Computed values

ZnCrAsO6 (P42nm, tetragonal) was studied in r²SCAN+U, where its electron effective mass in the ab plane equals 2.3 m_0 and its electron effective mass along c equals 6.6 m_0.
thallium fluoroberyllate (Pnma, orthorhombic) was studied in r2SCAN, where its electron effective mass along b equals 0.63 m_0, its electron mass parallel to the a-axis equals 0.69 m_0 and its electron effective mass along c equals 0.72 m_0.
RuSbS (P21/c) was studied in r2SCAN, where its effective electron mass at 25° to the ab-plane normal equals 1.1 m_0, its electron effective mass in a direction tilted 25 degrees from the a axis equals 2.2 m_0 and its electron effective mass along b equals 3.4 m_0.
LiMn(CO3)2 (P-1, triclinic) was studied in r²SCAN+U, where its electron effective mass in a direction tilted 5 degrees from the a axis equals 4.2 m_0 and its electron effective mass at 6° from [1−1−1] equals 12 m_0.
ethylenediammonium tetrachlorocadmate (P21/c, monoclinic) was studied in r²SCAN+rVV10, where its electron effective mass at 9° from the c axis equals 0.55 m_0, its electron effective mass along b equals 0.57 m_0 and its conduction-band effective mass 9° off the bc-plane normal equals 0.72 m_0.
GaAlTeO6 (P42nm, tetragonal) was studied in r2SCAN, where its electron effective mass in the ab plane equals 0.37 m_0 and its electron effective mass along c equals 0.33 m_0.
Within r²SCAN+U, Y2MgVO6 (P21/c, monoclinic) is found to have an electron effective mass at 7° from the c axis of 11 m_0 and a conduction-band effective mass 7° off the bc-plane normal of 27 m_0.
GdFeON (Pca21) was studied in r2SCAN, where its electron mass parallel to the a-axis equals 1.3 m_0, its electron effective mass along c equals 1.8 m_0 and its electron effective mass along b equals 25 m_0.
Within r2SCAN, SrPdWO6 (P312, trigonal) is found to have an electron effective mass in the ab plane of 2.5 m_0 and an electron effective mass along c of 8.9 m_0.
LaZrF7 (P21, monoclinic) was studied in r2SCAN, where its electron effective mass along b equals 3.7 m_0, its electron mass parallel to the a-axis equals 5.2 m_0 and its out-of-plane (⊥ ab) electron effective mass m* equals 43 m_0.
Within r²SCAN+U, Ca3CoIrO6 (C2/c, monoclinic) is found to have an electron effective mass along b of 45 m_0 and an electron effective mass at 12° from [101] of 49 m_0.
baryte (barium sulfate) was studied in r2SCAN, where its electron effective mass along b equals 0.47 m_0, its electron effective mass along c equals 0.53 m_0 and its electron mass parallel to the a-axis equals 0.53 m_0.
KNa2HfCl8 (P2/m, monoclinic) was studied in r²SCAN+rVV10, where its electron mass parallel to the a-axis equals 0.12 m_0.
CsGeON (Pca21, orthorhombic) was studied in r2SCAN, where its electron effective mass along c equals 0.27 m_0, its electron mass parallel to the a-axis equals 0.33 m_0 and its electron effective mass along b equals 0.52 m_0.
Within r²SCAN+rVV10, C14H13BrO3 (P-1) is found to have an electron mass parallel to the a-axis of 3.7 m_0 and an electron effective mass at 7° from [01−1] of 25 m_0.
In5Cl4F3 (C2/m, monoclinic) was studied in r²SCAN+rVV10, where its electron effective mass along b equals 0.45 m_0, its electron effective mass in a direction tilted 3 degrees from the a axis equals 0.55 m_0 and its effective electron mass at 3° to the ab-plane normal equals 0.64 m_0.
Cd2NiTeO6 (P21/c, monoclinic) was studied in r²SCAN+U, where its electron effective mass in a direction tilted 15 degrees from the a axis equals 0.26 m_0 and its effective electron mass m*_e (⊥ to that direction) equals 0.25 m_0.
C10H10N4OS (P-1) was studied in r²SCAN+rVV10, where its electron effective mass at 12° from [1−10] equals 1.2 m_0, its electron effective mass at 7° from [110] equals 5.2 m_0 and its effective electron mass at 4° to the ab-plane normal equals 14 m_0.
Within r²SCAN+U, MnTiO4 (I-4m2, tetragonal) is found to have an electron effective mass in the ab plane of 0.23 m_0 and an electron effective mass along c of 2.9 m_0.
Within r²SCAN+U+rVV10, TlMgTiBr6 (Cc) is found to have an electron effective mass along b of 5.9 m_0, an electron effective mass in a direction tilted 9 degrees from the a axis of 9.0 m_0 and an effective electron mass at 9° to the ab-plane normal of 12 m_0.
Rb3NaV2O7 (C2/m, monoclinic) was studied in r2SCAN, where its electron effective mass along b equals 6.1 m_0, its effective mass of electrons in the [101] direction equals 9.1 m_0 and its electron effective mass at 22° from [10−1] equals 22 m_0.
CsNaSrCl4 (P21/m, monoclinic) was studied in r²SCAN+rVV10, where its electron effective mass in a direction tilted 5 degrees from the a axis equals 0.46 m_0, its electron effective mass along b equals 0.47 m_0 and its effective electron mass at 5° to the ab-plane normal equals 0.48 m_0.
Within r²SCAN+U, K2UCl6 (P-1) is found to have an electron effective mass at 10° from [1−10] of 12 m_0.
K(HF)(H2PO4) (P21/c, monoclinic) was studied in r2SCAN, where its electron effective mass at 18° from the c axis equals 0.51 m_0, its electron effective mass along b equals 0.53 m_0 and its conduction-band effective mass 18° off the bc-plane normal equals 0.56 m_0.